DFT results

1. RbMgSb(100) surface (P4/nmm, No. 129), 21.8 Å thick layer: GGA-PBEsol E_vac − E_VBM 3.48 eV